Computed values

| formula | space group | case | theory | a-axis length [Å] | c lattice constant [Å] | crystallographic density D$_{x}$ [g cm⁻³] | nearest-neighbor distance averaged over all atoms [Å] | shortest bond length from Al to its first coordination sphere [Å] | maximum distance from Al to its first-shell neighbors [Å] | experiment |
|---|---|---|---|---|---|---|---|---|---|---|
| Al1 O3 Sc1 | R3c, #161 | -1% [1$\bar{1}$00] uniaxial strain | r2SCAN | 5.036 | 13.19 | 4.097 | 1.905 | 1.864 | 1.975 | unstrained Al1 O3 Sc1 (perovskite, Pnma): density = 4.28 g/cm³ |